First-principles data

Crystal; Method; dTS(Mo-H), breaking bond [Å]; Magnitude of the TS imaginary frequency with the slab atoms held fixed [cm-1]; Bader charge on the adsorbate in the transition state (net) [e]; Zero-point energy correction to the forward activation energy [eV]
reaction MoHCp2* → MoCp2* + H* on Si-terminated Mo3Si(110); rev-vdW-DF2; 2.26; 648; -0.15; -0.11